First-principles data

- CaSc2In9 in P4/mmm, neutral H interstitial, 24-atom cell: DFT (LDA) electronic DOS in a window of about ±0.4 eV centered on the Fermi energy 0.464 states/eV per atom
- LiFePb₂O₆ (lithium iron lead oxide) in No. 146: DFT (r2SCAN) electronic DOS in a window of about ±0.4 eV centered on the Fermi energy 0.245 states/eV per atom, spin polarisation of the electronic states near the Fermi level -62.58 %, maximum spin magnetic moment on a single atom 1.371 μB
- intermetallic Ir₃Co₄ in No. 166: DFT-PBEsol polycrystalline transverse sound velocity 3.209 km s⁻¹, ΘD (elastic) 460.3 K
- Zr2IrPtSi2 in Pmn21, neutral Zr-on-Ir antisite, 24-atom cell, from the pure elements: rMS-RPBEl (remark: doubtful: it includes the strain energy of another functional's geometry) formation energy E_f 2.31 eV
- P2S5 in C2/c, Cl substituting for S (site 2 of 3), 1 in 40: r²SCAN+D3(BJ) total magnetization of the cell 1 μB, maximum spin magnetic moment on a single atom 0.165 μB
- Au4Cu4In in I4/m, (100) surface, 12.1 Å film: HISS (remark: doubtful: it includes the strain energy of another functional's geometry) surface energy per unit area 1.07 J/m2
- intermetallic Fe₄Pt₂Pd₂Ni in No. 12: DFT-PBEsol bulk modulus B 210 GPa
- NbAlC (niobium aluminum carbide) in No. 129, (1 1 0) slab, 4.4 Å film: r²SCAN+rVV10 vacuum work function 3.73 eV
- intermetallic AgCuAl₂ in No. 156, substitutional In impurity at the Al site (next to 3 Ag and 9 Al), 1 in 18: hybrid DFT (HSE06) substitutional energy 0.65 eV
- C15 Co₂Ti, substitutional Hf impurity at the Ti site, 1 in 8: SG4 substitutional energy -0.21 eV
- La₃NiIn₃Ge₂ (lanthanum nickel indium germanide) in No. 189, (10-10) slab, 12.9 Å film: optB88-vdW (remark: doubtful: it includes the strain energy of another functional's geometry) surface energy per unit area 0.99 J/m2
- PbSnS2 in R-3m, neutral S-on-Sn antisite, 32-atom cell: hybrid DFT (HSE06) calculated largest gap near EF 0.532 eV, calculated HOMO-LUMO energy gap ΔEHL 0.000 eV [experimental value: undoped PbSnS2 (Pnma): optical gap 1.05 eV]
- WCoPt2 in I4/mmm, (100) surface, 5.7 Å film: BEEF-vdW (remark: doubtful) electronic DOS in a window of about ±0.2 eV centered on the Fermi energy 1.025 states/eV per atom, spin polarisation of the electronic states near the Fermi level -27.75 %
- cubic SnTe, (11-20) slab, 17.8 Å film: DFT (r2SCAN) EA 4.02 eV [experimental value: SnTe (cubic, Fm-3m): electron affinity 4.5 eV (298 K)]
- BiSbSeTe2 in Cm, sheet, 1 layer: PBE0@PBE (remark: doubtful) EA 4.28 eV
- La3Ga6Si5Ge in R3: r²SCAN+D3(BJ)+SOC (remark: doubtful: it includes the strain energy of another functional's geometry) enthalpy of formation -0.43 eV atom⁻¹
- TiSiO₄ in No. 14, (0 0 1) slab, 9.5 Å film: DFT-PBEsol surface energy per unit area 1.16 J/m2
- MgBeZn₂O₄ (magnesium beryllium zinc oxide) in No. 121, substitutional Au impurity at the Mg site, 1 in 4: DFT-PBEsol (remark: doubtful) total magnetization of the cell 0.111 μB, maximum spin magnetic moment on a single atom 0.039 μB
- ordered Sr₀.₅Ca₀.₅Al₂O₄ in No. 44, neutral O vacancy (site 2 of 3), 42-atom cell: DFT (r2SCAN) calculated largest gap near EF 3.368 eV, calculated HOMO-LUMO energy gap ΔEHL 3.368 eV
- intermetallic ScHf₃Pt₂, (110) slab, about 8 Å thick (on the ordered crystal's own axes), with Li for the outermost Sc: hybrid DFT (HSE06) electronic DOS in a window of about ±0.2 eV centered on the Fermi energy 0.525 states/eV per atom
- intermetallic TiAu₉ in No. 12, (0 1 0) slab, 4.0 Å film: hybrid DFT (HSE06) calculated band gap 0.00 eV
- PdSe₆I₂ in No. 2: r²SCAN+D3(BJ) enthalpy of formation -0.19 eV atom⁻¹
- intermetallic Ti₂Cu₃Al in No. 65, (0 1 0) slab, 6.3 Å film: DFT-PBEsol surface energy per unit area 2.07 J/m2
- intermetallic Ag₂In₃Sn₂ in No. 12: DFT (r2SCAN) volume 23.9 Å3/atom
- HgZnSSe in R3m, (11-20) surface, 6.0 Å film: hybrid DFT (HSE06) calculated minimum direct band gap 2.302 eV
- La₂TiIr₃Si₄ (lanthanum titanium iridium silicide) in No. 115, neutral Si vacancy (site 3 of 3), 30-atom cell: hybrid DFT (HSE06) electronic DOS in a window of about ±0.4 eV centered on the Fermi energy 0.540 states/eV per atom
- YbP (ytterbium phosphide) in No. 225: DFT (r2SCAN) (remark: doubtful) electronic DOS in a window of about ±0.4 eV centered on the Fermi energy 4.862 states/eV per atom
- Y2NiZn in P4/mmm, (110) surface, 9.7 Å film: DFT (LDA) vacuum work function 3.46 eV
- LaAlTa₂O₈ (lanthanum aluminum tantalum oxide) in No. 8, substitutional F impurity at the O site (site 4 of 8), 12.5% F: revPBE0 (remark: doubtful) total magnetization of the cell 0.333 μB, maximum spin magnetic moment on a single atom 0.215 μB
- intermetallic TaW₆ in No. 148, (10-10) slab, 3.4 Å film: hybrid DFT (HSE06) vacuum work function 4.68 eV
- Sc2MnTiO6 in R3, Cu substituting for Mn, 1 in 4: hybrid DFT (HSE06) (remark: doubtful) calculated largest gap near EF 2.542 eV, calculated HOMO-LUMO energy gap ΔEHL 0.484 eV, total magnetization of the cell 14 μB, maximum spin magnetic moment on a single atom 4.503 μB
- PbSnSeTe in P2/m, S substituting for Te (next to 2 Pb and 4 Sn), 12.5% S: DFT (r2SCAN) cell parameter a 7.658 Å, length of lattice vector b 4.409 Å, cell length c 7.660 Å, average distance from the impurity site to the 6 nearest atoms 3.052 Å, change in cell volume per atom -1.529 %